Simulation summary

gallium(III) nitride, nearest-neighbor Mn(Ga)–Be(i) pair, most favourable atomic arrangement for each defect charge by DD-r2SCAN (remark: the pair may not be bound; not checked against measurements) → V_rel (q = +3, E_F = VBM) 8.2 Å3, charge-state +3 relaxation volume, Fermi level pinned to the conduction band edge 26.3 Å3, strain derivative of the defect formation energy, dE_f/dε, for biaxial tension in the (001) plane, q = +3, E_F at the VBM -229 meV/%, rate of change of the formation energy with uniaxial-stress tensile strain along [100], q = +3, Fermi energy at the valence band edge, lowest value over orientations -97 meV/%, maximum strain derivative of the defect formation energy over orientations, uniaxial tension along [100], charge state +3, Fermi level at the VBM -36 meV/%
α-quartz SiO2 [P3221], C on Si's site next to C on Si's site, in its lowest form at each charge by DFT (r2SCAN) (remark: depends on the cell's size; the pair may not be bound; not checked against measurements) → V_rel (q = 0) -57.5 Å3, formation energy sensitivity to equibiaxial tensile strain in the (001) plane for the defect with charge 0, ∂E_form/∂ε 225 meV/%, strain derivative of the defect formation energy for uniaxial stress along [100] (tensile strain positive), charge state 0, minimum over defect orientations 66 meV/%, strain derivative of the defect formation energy for uniaxial stress along [100] (tensile strain positive), charge state 0, maximum over defect orientations 133 meV/%
gallium(III) arsenide, Bi(Ga) defect, most favourable atomic arrangement for each defect charge by DD-r2SCAN → V_rel (q = 0) 23.8 Å3, formation energy sensitivity to equibiaxial tensile strain in the (001) plane for the defect with charge 0, ∂E_form/∂ε -127 meV/%, strain derivative of the defect formation energy under uniaxial tension along [110], charge state 0 -63 meV/%
monoclinic ZrO2 [P21/c], C on O's site next to Ge on Zr's site, in its lowest form at each charge by DFT (r2SCAN) (remark: not checked against measurements) → V_rel (q = -2, E_F = VBM) 9.6 Å3, charge-state -2 relaxation volume, Fermi level pinned to the conduction band edge 9.4 Å3, strain derivative of the defect formation energy, dE_f/dε, for biaxial tension in the (001) plane, q = -2, E_F at the VBM -93 meV/%, strain coefficient of the formation energy for uniaxial stress along [100], tension positive, charge state q = -2, E_F = VBM -168 meV/%